With RPBE//r2SCAN+rVV10, we obtain for the reaction O-H* + Ti(C5Me5)(OMe)3 → O-Ti(C5Me5)(OMe)2* + MeOH (first ligand exchange) on hydroxylated α-cristobalite SiO2(101) (single silanols, 4.9 OH/nm²) (cell area 1.63 nm²) (remark: r2SCAN+rVV10 missed its lab check on barriers) an energy barrier relative to the adsorbed reactants of 0.84 eV, a relative energy of the TS (separated reactants = 0) of 0.94 eV, a reverse energy barrier from the product state before desorption of 0.39 eV and an overall Ea (max. rise from any state to a later state, incl. desorption) of 0.94 eV.
With DFT (r2SCAN), we obtain for the C-Sn pair (C(O)–Sn(Hf)) in baddeleyite-type HfO2 (lowest-energy structure taken separately for each charge) (remark: not checked against measurements) a transition level ε(4+/2+) measured from the VBM of 1.73 eV, a pressure coefficient of ε(+4/+2) − EV of -18 meV/GPa and a d[EC − ε(+4/+2)]/dP of 23 meV/GPa.